Calculations on a Na dopant on a Sn site in hexagonal Ti3Sn (1 out of 6) with DFT-HSE06 yield a density of states within about 0.4 eV of the Fermi level of 0.669 states/eV per atom.

Calculations on a Cd dopant on a Ge site (site 2 of 3) in CaGeO3 wollastonite (P-1, No. 2) (1 out of 6) with DFT-HSE06 yield a calculated gap between filled and empty levels of 2.102 eV, a net spin moment of the cell of 2 μB and a largest spin moment on one atom of 0.871 μB.

Calculations on the (11-20) surface of AgAl7 (R-3m, No. 166) (t_film = 5.7 Å) with HSEsol yield a work function of 4.3 eV.

With DFT-PBEsol, we obtain for GdNi4Si (Cmmm, No. 65) a bulk modulus of 169 GPa.

With DFT-HSE06, we obtain for the (11-20) surface of PtPd2Te6 (R-3, No. 148) (t_film = 10.5 Å) a density of states within about 0.2 eV of the Fermi level of 0.272 states/eV per atom.

Calculations on InAl3P3Sb (R3m) with DFT-r2SCAN yield a lattice constant a of 4.067 Å and a lattice constant c of 40.00 Å.

With SevenNet-l3i5 (machine-learned potential), we obtain for the (010) surface of Fe5Ir (Cmmm) (13.0 Å film) a surface energy of 3.6 J/m².

Calculations on the (0 0 1) surface of Y2AgSe (Cmcm, No. 63) (t_film = 8.3 Å) with DFT-HSE06 (remark: doubtful: it includes the strain energy of another functional's geometry) yield a surface energy of 1.0 J/m².

With OFR2, we obtain for a neutral Rh-on-Sb antisite in RhGaSb (F-43m) (24-atom cell) a density of states within about 0.4 eV of the Fermi level of 0.474 states/eV per atom.

Calculations on W2Ru3Pt (P1, No. 1) with DFT-HSE06 yield a calculated band gap of 0.0 eV.

With PBEsol+D3, we obtain for Cu2CdSiS3Te (Cm, No. 8) a calculated widest gap near the Fermi level of 0.544 eV and a calculated gap between filled and empty levels of 0.544 eV.

With DFT-r2SCAN, we obtain for an I dopant on a Te site (next to 1 Cd, 1 Hg and 2 Mg) in Mg2CdHgTe4 (Amm2, No. 38) (1 out of 16) a lattice constant a of 4.676 Å, a lattice constant b of 9.264 Å, a lattice constant c of 12.99 Å, a mean distance from the doped site to its 4 nearest neighbours of 3.149 Å and a change in volume per atom of 1.788 %.